First-principles data

According to r2SCAN+SOC, a (100)-oriented surface of AlGa₃La (No. 107) (d_slab = 4.5 Å) (remark: doubtful) has a density of states within about 0.2 eV of the Fermi energy of 0.704 states/eV per atom.

At the optB88-vdW level, a (110)-oriented surface of AgRuScY (No. 99) (d_slab = 11.7 Å) shows a density of states within about 0.2 eV of the Fermi energy of 0.698 states/eV per atom.

At the LDA level, a (100)-oriented surface of PdSc₂Si₂ (No. 127) (d_slab = 6.3 Å) shows a density of states within about 0.2 eV of the Fermi energy of 0.795 states/eV per atom.

According to PBEsol, a (0001)-oriented surface of AlCo₂Fe₂ (No. 166) (d_slab = 12.4 Å) has a density of states within about 0.2 eV of the Fermi energy of 0.566 states/eV per atom, a spin polarisation near the Fermi level of -23.66 %, a max. atomic spin moment ms of 2.772 Bohr magnetons, a MAE per atom (> 0 for easy axis) of 0.020 meV atom⁻¹, a magnetocrystalline anisotropy energy per unit film area (positive for an easy axis) of 0.363 mJ/m² and an orbital contribution to the magnetic moment of the most magnetic element of 0.053 Bohr magnetons.

According to r2SCAN, the (110) surface of CoNi5Cu4 (P4/mmm) (3.5 Å film) has a density of states within about 0.2 eV of the Fermi energy of 0.925 states/eV per atom and a max. atomic spin moment ms of 2.119 Bohr magnetons.

At the r2SCAN level, a (010)-oriented surface of IrY₂Si₂ (No. 12) (d_slab = 8.3 Å) shows a density of states within about 0.2 eV of the Fermi energy of 0.571 states/eV per atom.

At the WC level, L12 Cu₃Ag shows a density of states within about 0.2 eV of the Fermi energy of 0.311 states/eV per atom.

According to WC, the (100) surface of CaAg2Ga2 (P4/nmm) (4.3 Å film) (remark: doubtful) has a density of states within about 0.2 eV of the Fermi energy of 0.673 states/eV per atom.